Calculated properties

Formula & Space group & Theory & Remark & Energy relative to the composition-weighted average of Mn3SnN and Ni3SnN in their Pm-3m forms [meV atom⁻¹] \\
\hline
Mn5NiSn2N2 & I4/mmm & HSE06 & doubtful: it includes the strain energy of another functional's geometry & -49.31 \\
MnNi2SnN & P4/mmm & r2SCAN & doubtful: the cell and its end members may not have kept one structure & -60.52 \\